Nᵢ⁰ in θ-tantalum nitride (calculated in a cell of 36 atoms) was studied in PBEsol, where its electronic density of states near the Fermi level (within about 0.4 eV) equals 0.135 states/eV per atom.

ordered Sn₀.₅Si₀.₅O₂(100) surface (P-42₁m) (9.1 Å thick) was studied in PBE+D3(BJ), where its ionization potential equals 7.36 eV.

Within PBE, HfZr3Si4S4 (I4mm) is found to have a formation energy per atom of -1.20 eV per atom.

Within r2SCAN, CdHgTe2 (P-4m2) is found to have a shear modulus (VRH average) of 13.85 GPa, a Hill Young's modulus E_H of 37.26 GPa, a mixing energy relative to HgTe and CdTe in the F-43m structure of 5.045 meV/atom, a ν_VRH of 0.345, a polycrystalline longitudinal sound velocity of 2.966 km/s and a S-wave velocity of the polycrystalline material of 1.441 km/s.